Computed values

SiO2 on (001) silicon (model 3), Si dangling bond (backed by three Si, a centre of the Pb family) with added H near the interface, 0.9 angstroms inside the silicon from interface 1 by DFT-HSE06 (remark: one site in one model; shallow levels aren't counted; a lower structure may be missing) -> stable charge state throughout the Si band gap 0.00 e
a Si dangling bond (backed by two Si and one O) with added CH3 near the interface of HfO2/SiO2 on Si(001), 0.6 Å into the Si from interface 1, the upper (001) face of Si against SiO2 by DFT-r2SCAN (remark: one site in one model; shallow levels aren't counted; a lower structure may be missing) -> stable charge state throughout the Si band gap 0.00 e
Si4O5N2 on (001)-oriented Si, Si dangling bond (backed by three Si, a centre of the Pb family) with N in place of the Si near the interface, 0.9 angstroms inside the silicon from interface 1 by DFT-r2SCAN (remark: one site in one model; shallow levels aren't counted) -> stable charge state throughout the Si band gap 0.00 e